Calculated properties

r2SCAN predicts that K2BaNb2O7 (I4/mmm) has a quadrupole coupling size (Ba) of 16.8 MHz, a highest NQR line (Ba) of 8.39 MHz, a field gradient Vzz (Nb) of -6.26 ×10²¹ V/m², a field gradient's asymmetry (Nb) of 0.00, a quadrupole coupling size (Nb) of 48.5 MHz and a highest NQR line (Nb) of 8.08 MHz. r2SCAN predicts that Sc3MnIn3Ge2 (P-62m) has a quadrupole coupling size (Mn) of 12.8 MHz, a highest NQR line (Mn) of 3.85 MHz, a field gradient Vzz (In) of -10.2 ×10²¹ V/m², a field gradient's asymmetry (In) of 0.41, a quadrupole coupling size (In) of 191 MHz and a highest NQR line (In) of 31.4 MHz.